DFT results

## AuCu₂RuLa₄ (Pmm2, no. 25)
vdW-DF-cx results
remark: doubtful: it includes the strain energy of another functional's geometry
energy of mixing from La4RuCu3 and La4RuAu3 in the Pmm2 structure: 12.45 meV/atom